First-principles data

Within HSE06, vanadium (V, which isn't a vacancy) on Ga's site in zinc-blende GaAs (F-43m) (charge 0, spin 1, about Td symmetry, nucleus: V with 4 As at 2.47 Å, part of the defect and with the most spin) is found to have a net spin on the atom (in its Voronoi cell) of 2.196 electrons, a net s spin on the atom (in its PAW sphere) of 0.022 electrons, a net p spin on the atom (in its PAW sphere) of 0.007 electrons and a net d spin on the atom (in its PAW sphere) of 1.996 electrons. Within r²SCAN, silicon-doped cubic SrTiO3 (space group Pm-3m), 6.25% Ti-site substitution, 1.0×10²¹ cm⁻³ (periodic array of neutral dopants, at the undoped r2SCAN lattice, no spin-orbit coupling) (remark: not checked against measurements) is found to have a shift of the valence band edge on doping (aligned at the host's cores) of 0.059 eV, a spectral weight kept by the valence band edge of 98 %, a share of the valence band edge on Si of 0.0 %, a shift of the conduction band edge on doping (aligned at the host's cores) of 0.029 eV, a spectral weight kept by the conduction band edge of 89 % and a share of the conduction band edge on Si of 0.0 %. gaseous Sb(tBu)Cl2 (name: (tert-butyl)dichloroantimony) was studied in G0W0@ωB97X-D3(BJ)//ωB97X-D3(BJ), where its binding energy of occupied level 1 (counted from the highest, with levels of like energy grouped) equals 9.2 eV. Within non-spin-polarized r2SCAN+rVV10//rev-vdW-DF2 in VASP, the reaction AlCpCl* → AlCl* + (Cp)* on D023-ZrAl3(110) (remark: the same calculation in rev-vdW-DF2 missed its lab check; these minima needn't be the lowest) is found to have a forward barrier from the local minimum just before the transition state of 0.321 eV and a reverse barrier from the local minimum just after the transition state of 0.104 eV. Within HSE06 ΔSCF on r2SCAN+rVV10 geometries, a surface Mg atom (bonded to 3 O, and to Cl of the adsorbate; 0.4 Å above the adsorbate-free surface's top heavy atom) beside the adsorbed product of the step TiCl4 → TiCl3* + Cl* on clean MgO(100) (coverage 0.71 per nm²) (remark: its lab check passed, but had no case like this; its calibration, in a metal, may not carry over; the product may have lower forms) is found to have a core-level Mg 2p3/2 binding energy (from the vacuum level of the adsorbate-free surface, calibrated to one measured line) of 53.72 eV. Within HSE06, an Al–Al defect pair (Al_Hf–Al_Hf) in m-hafnium(IV) oxide (net spin 2 μB at charge +2 and 1 μB at charge +1) (remark: the same atoms are lower as another defect; the host also self-traps holes; such energies were too low in their lab check) is found to have a vertical photoionization energy (hole release from charge +2) of 1.83 eV. Sn at the (10-13)[1-210] symmetric tilt grain boundary in hcp Ru (most stable site, one solute atom per 0.67 nm²) was studied in r²SCAN, where its shortest Sn-Ru distance from the solute equals 2.78 Å, its Bader charge of the Sn solute equals 0.58 e and its Voronoi volume of the Sn solute equals 15.8 Å³. HCOOH on Ir(111) in the presence of preadsorbed acac (1.9 ligands/nm²) (1.61 nm² cell, acac: acetylacetonate) was studied in RPBE//rev-vdW-DF2 (remark: the same calculation in rev-vdW-DF2 missed its lab check on clean surfaces), where its adsorption energy (negative if bound) equals 0.06 eV. Within rev-vdW-DF2, a bilayer of GaSe-type In2SSe (S-In-In-Se from the bottom) on GaSe-type In2SSe (Se-In-In-S from the bottom) sliding from AbbA BaaB to AbbA CbbC stacking (sites lettered from the bottom, anions in capitals) (remark: not checked against measurements; sensitive to the choice of valence shells) is found to have an interlayer binding energy (in AbbA CbbC stacking) of 15.93 meV/Å², a sliding barrier (out of AbbA CbbC stacking) of 24.48 meV per unit cell, a sliding barrier per area (out of AbbA CbbC stacking) of 1.805 meV/Å², a sliding barrier (out of AbbA BaaB stacking) of 19.98 meV per unit cell and a peak interlayer shear stress (out of AbbA CbbC stacking) of 409 MPa. an O vacancy with added N near the interface of orthorhombic Hf0.5Zr0.5O2(100) on amorphous Al2O3 (0.0 Å into the amorphous Al2O3 from interface 1) was studied in r²SCAN (remark: one site in one model; the glass itself may hold the carrier; includes a wider rearrangement of the stack; the same calculation in HSE06 missed its lab check), where its transition level above valence band of orthorhombic Hf0.5Zr0.5O2 (+4/+2) equals 0.72 eV. Within ωB97M-V/SMD//B3LYP-D4, the reaction intermediate for cleavage of the Cd–Te bond in Cd(OH)(H2O)2-TeH (CdTe cluster model) by HF in aqueous solution (3 further explicit waters, etchant at 1 mol/L, a path on which the metal first binds the new group; at this point: with the bond whole and a new group other than water on the metal) is found to have a Cd-Te Wiberg bond order (bond to the leaving group) of 0.49, an intrinsic atomic orbital charge on the central Cd of 1.43 e, an intrinsic atomic orbital charge on the leaving Te of -0.63 e and a Cd-F Wiberg bond order (new bond) of 0.09. a two-layer ZrSSe on ZrS2 heterostructure in the AbC AcB stacking, with S-Zr-Se sequence from the bottom in the top layer (sites lettered from the bottom, anions in capitals, strained to a common lattice) was studied in rev-vdW-DF2 (remark: not checked against measurements), where its valence band maximum relative to the vacuum above equals -5.947 eV and its conduction band minimum relative to the vacuum above equals -5.445 eV. Within r²SCAN, a Zn atom (bonded to 5 O; to 4 O without the defect; 3.82 Å from the defect) at interstitial H (charge +1; as a hydroxyl; nearest metals Zn at 2.4 Å, Zn at 2.5 Å, Zn at 2.5 Å, In at 2.8 Å and Zn at 2.9 Å) in amorphous ternary oxide containing indium and zinc in a mole ratio of 2 to 1 (remark: such values missed their lab check; a learned potential made the glass) is found to have a quadrupole coupling C_Q of ⁶⁷Zn of 20.7 MHz and a field-gradient asymmetry η of 0.53. the gas-phase dissociative electron attachment e⁻ + ZrPh(OMe)3 → Zr(OMe)3 + Ph⁻ was studied in B2GP-PLYP-D3(BJ)//ωB97X-D3(BJ) (remark: not checked against measurements), where its thermochemical threshold energy at 0 K equals 2.57 eV. Within RPBE on r2SCAN geometries, a substitutional Zn impurity at the C site (Zn_C) in ditantalum carbide (No. 164) (remark: not checked against measurements) is found to have a solution energy (against bulk Zn and diamond) of 6.12 eV. Within r²SCAN, vanadium trialuminide (No. 139) (D022 structure, in tension along [100], other stresses relaxed) (remark: run without spin, though a magnetic state lies lower at the highest stress) is found to have a transverse strain (along [010], at 1% tensile strain) of -0.4 %, a transverse strain (along [010], at 2.5% tensile strain) of -0.9 %, a transverse strain (along [010], at 5% tensile strain) of -1.8 %, a transverse strain (along [010], at 7.5% tensile strain) of -2.7 %, a transverse strain (along [010], at 10% tensile strain) of -3.7 % and a transverse strain (along [010], at 12.5% tensile strain) of -5.2 %. A La–vacancy defect pair (La_Hf–V_O) in hafnium zirconate (No. 7) (polar orthorhombic phase, Hf and Zr in alternate (001) planes, charge +1, on the O site with 2 Hf at 2.04 to 2.13 Å and 1 Zr at 2.17 Å) was studied in r²SCAN (remark: such values missed their lab check, which had only other elements; the frozen core may make Hf's shifts 10 to 20% too large), where its initial-state Hf 4f binding-energy shift from the perfect crystal (one atom 3.0 Å from the defect's centre) equals 0.13 eV. A substitutional K impurity at the Al site (K_Al) in gold dialuminide (No. 225) was studied in PBEsol on r2SCAN geometries (remark: not checked against measurements; may not be converged with the cell's size), where its solution energy (against bulk K and bulk Al) equals 3.23 eV. I atom transfer from adsorbed AlFI to the Al-terminated NiAl(100) surface, leaving AlF* was studied in rev-vdW-DF2 (remark: the saddle is mainly another motion than the bond's breaking), where its Al-I distance in the transition state (breaking bond) equals 2.90 Å, its magnitude of the transition state's imaginary frequency (rigid slab) equals 14 cm-1, its net Bader charge on the adsorbate in the transition state equals -0.80 e and its zero-point correction to the forward barrier equals 0.00 eV. A substitutional K impurity at the Al site (K_Al) in GaAl7N8 (No. 8) (an ordered alloy, on the 2a site with 4 N neighbours at a mean 1.90 Å) was studied in HSE06 (remark: a lower state may be missing), where its zero phonon line (electron capture at charge -1) equals 3.05 eV, its relaxation energy (electron capture at charge -1) equals 0.88 eV, its mean phonon energy (electron capture at charge -1) equals 71 meV, its lower bound on the Huang Rhys factor (electron capture at charge -1) equals 12.4, its classical barrier to nonradiative capture (electron capture at charge -1) equals 1.34 eV and its emission peak if radiative (electron capture at charge -1) equals 2.17 eV. (001)-oriented polar orthorhombic Hf0.5Zr0.5O2 (space group Pca2_1) between short-circuited oxygen-terminated IrO2(100) electrodes (8 cation planes thick, ordered alloy, rutile IrO2 strained to fit the film, abrupt single-domain model, polarization counted from cubic fluorite, with 1/2 O removed and 1/2 F added for each outermost cation at its top interface, at the top electrode) was studied in LDA on r2SCAN+rVV10 geometries (remark: the same calculation in r2SCAN+rVV10 missed its lab check; an electrode reconstructed; includes any change in the interface's bonding), where its change in the electron barrier on polarization switching (pointing away from the electrode minus toward it) equals 0.81 eV. Within PBEsol on HSE06 geometries, a vacancy–Li defect pair (V_Si–Li_i) in diamond cubic elemental silicon (charge +1, spin 1, about C3v symmetry, nucleus: Li with 3 Si at 2.48 to 2.49 Å, part of the defect, 2.48 Å from the atom with the most spin) is found to have an isotropic ⁷Li hyperfine coupling a of 6.48 MHz, an axial ⁷Li hyperfine coupling b (A∥ = a + 2b) of -1.70 MHz, a quadrupole coupling eQVzz/h of ⁷Li of -0.14 MHz and a net spin on the atom (in its Voronoi cell) of 0.222 electrons. a dangling bond on a Si atom bonded to three N, with S added, near the interface of SiO2 on Si3N4 (6.8 Å into the amorphous Si3N4 from interface 1) was studied in HISS (remark: one site in one model; the site was built around H, so may be tight; a lower structure may be missing; the passivant doesn't stay bonded at the defect; the defect moves or rebonds away from this site; its rebonding leaves an atom further out short of a bond; not checked against measurements), where its binding energy (positive if bound) relative to a free S atom (Fermi level at the VBM of amorphous Si3N4) equals 3.60 eV. An N atom (bonded to 2 H and C, and to Rh of the surface) of intact adsorbed tBuNH2 on clean Rh(111) surface (coverage 1.01 per nm²) was studied in r2SCAN on r2SCAN+rVV10 geometries, where its Bader charge of N (ground state) equals -1.11 e, its Bader charge of N (with the core hole, counting its charge) equals -1.24 e and its adsorbate's gain of Bader electrons with the core hole (which overstates the charge transfer) equals 0.49. O2 adsorbed on α-cristobalite SiO2(101) with 4.9 OCH3 per nm² (coverage 0.61 per nm², intact) was studied in HSE06-D3//r2SCAN+rVV10 (remark: not checked against measurements; at best metastable, as a reacted form is lower in r2SCAN+rVV10), where its adsorption energy (negative if bound) equals -0.06 eV. the reaction ScI3(g) + 5/2 SiH3Cl(g) → ScSi(s) + 3/2 SiI2(g) + 5/2 H2(g) + 5/2 HCl(g) was studied in RPBE//rev-vdW-DF2 (remark: this method missed its lab check, putting depositions too far uphill), where its electronic reaction energy equals 4.17 eV, its reaction free energy with each gas at 1 bar (200 °C) equals 2.40 eV, its reaction free energy with each gas at 1 bar (300 °C) equals 2.06 eV and its reaction free energy with each gas at 1 bar (400 °C) equals 1.72 eV. Ga on Al's site next to Zn on Al's site in wurtzite AlN (P63mc) (charge +1, spin 1, about Cs symmetry, nucleus: Zn with 4 N at 1.92 to 2.15 Å, part of the defect, 2.15 Å from the atom with the most spin) was studied in r2SCAN on HSE06 geometries, where its quadrupole coupling eQVzz/h of ⁶⁷Zn equals -38.4 MHz and its net spin on the atom (in its Voronoi cell) equals 0.111 electrons. the splitting of surface-bound HI into adsorbed hydrogen and iodine atoms on Si-terminated Mo5Si3(110) was studied in optB88-vdW//rev-vdW-DF2 (remark: not checked against measurements), where its reaction energy (each species adsorbed separately) equals -2.03 eV. Within BEEF-vdW on rescaled rev-vdW-DF2 geometries, atomic O on the ferromagnetic Ni(100) surface (1.8 O atoms/nm², most stable site) (remark: the same calculation in rev-vdW-DF2 missed its lab check on pure metals) is found to have an adsorption energy (O taken from gaseous H2O minus H2, negative if exothermic) of -0.17 eV. Re diffusing by the vacancy mechanism in rhodium aluminide (No. 221) (on Rh's site, paired with a vacancy of Rh) was studied in r²SCAN (remark: not checked against measurements), where its solute-vacancy binding energy (positive if they attract) equals -0.07 eV. Within PBE0-D3(BJ) on r2SCAN+rVV10 geometries, one H2 molecule in amorphous phase of Hf2Si2O5N2 (at one cell's bottleneck, in a ring of 3 Hf, 2 Si, 1 N and 4 O atoms, centred 1.57 Å from the nearest atom of the undisturbed glass, closest contact H to O 1.69 Å) (remark: not checked against measurements; a learned potential made the glass; bonds of the glass change) is found to have a barrier to permeation (highest point of the easiest path through the glass, relative to the free gas) of 1.60 eV and a barrier to diffusion (highest point of the easiest path through the glass, relative to the lowest site) of 1.92 eV. The reaction CH3* + H* → CH4(g) (recombinative desorption) at the two atoms of one dimer (Si-CH3 and Si-H) on otherwise H-covered 3C-SiC(001)-2×1 (1.52 nm² cell) was studied in HSE06-D3(BJ)//r2SCAN+rVV10 (remark: not checked against measurements; other bonds change too), where its reaction energy (to the separated products) equals 2.96 eV, its reaction energy (to the adsorbed products, before desorption) equals 2.73 eV and its desorption energy of the gaseous product equals 0.23 eV.